ordered Cd0.5Zn0.5O (P4/nmm, #129), keeping the GeZnO2 lattice | PBEsol | density of states N(E) averaged over approximately EF ± 0.2 eV 0.313 states/eV per atom
CeHf3Si4 (Pm), -1% uniaxial strain along [100] | PBEsol (remark: doubtful) | density of states N(E) averaged over approximately EF ± 0.2 eV 0.650 states/eV per atom
PtZnOSe (R3m) | PBEsol | density of states N(E) averaged over approximately EF ± 0.2 eV 0.398 states/eV per atom | average vF 5.698 10⁵ m/s
AuCu3Sn4 (C2/m), -1.5% biaxial strain in the (001) plane | PBE | density of states N(E) averaged over approximately EF ± 0.2 eV 0.308 states/eV per atom | strain energy Es 3.856 meV atom⁻¹ | average in-plane stress (σxx + σyy)/2 (tensile > 0) -2.039 GPa
LaNi2Si (R-3m) | PBE | density of states N(E) averaged over approximately EF ± 0.2 eV 0.744 states/eV per atom | average vF 4.191 10⁵ m/s
hafnium niobium germanide HfNbGe4 (F222, #22), +1.5% biaxial strain parallel to (001) | PBE+rVV10L | density of states N(E) averaged over approximately EF ± 0.2 eV 0.327 states/eV per atom
Ga4N3As (P3m1, #156) | PBEsol | density of states N(E) averaged over approximately EF ± 0.2 eV 0.162 states/eV per atom
lanthanum gold silicide LaAu2Si2 (I4/mmm, #139), -1.5% biaxial strain parallel to (001) | PBEsol | density of states N(E) averaged over approximately EF ± 0.2 eV 0.253 states/eV per atom | strain energy Es 4.570 meV atom⁻¹ | average in-plane stress (σxx + σyy)/2 (tensile > 0) -2.614 GPa
NbMoS3Se (P3m1), at 6 GPa | LDA | density of states N(E) averaged over approximately EF ± 0.2 eV 0.419 states/eV per atom
intermetallic MoCo9 (P-6m2, #187), +1.6% biaxial strain parallel to (0001) | r²SCAN | density of states N(E) averaged over approximately EF ± 0.2 eV 0.900 states/eV per atom | near-EF spin polarization -56.54 % | maximum spin magnetic moment on a single atom 1.944 Bohr magnetons | strain energy Es 7.721 meV atom⁻¹ | average in-plane stress (σxx + σyy)/2 (tensile > 0) 6.683 GPa
intermetallic LiMg2Zn (Fm-3m, #225) | LDA | density of states N(E) averaged over approximately EF ± 0.2 eV 0.256 states/eV per atom | average vF 10.89 10⁵ m/s
intermetallic Pt3Zn (Pm-3m, #221), keeping the Pt3Sn lattice | r²SCAN | density of states N(E) averaged over approximately EF ± 0.2 eV 0.976 states/eV per atom | average vF 4.094 10⁵ m/s
intermetallic RuCoNi2 (F-43m, #216) | LDA (VWN) | density of states N(E) averaged over approximately EF ± 0.2 eV 1.974 states/eV per atom | average vF 1.382 10⁵ m/s | near-EF spin polarization 4.06 % | maximum spin magnetic moment on a single atom 1.495 Bohr magnetons
Ta2Nb3N5 (C2/m), at 4 GPa | r²SCAN | density of states N(E) averaged over approximately EF ± 0.2 eV 0.376 states/eV per atom
YPbPS (P4/mmm) | RPBE (remark: doubtful) | density of states N(E) averaged over approximately EF ± 0.2 eV 0.046 states/eV per atom
molybdenum iridium silicide MoIrSi (F-43m, #216) | PBEsol | density of states N(E) averaged over approximately EF ± 0.2 eV 0.742 states/eV per atom | average vF 3.765 10⁵ m/s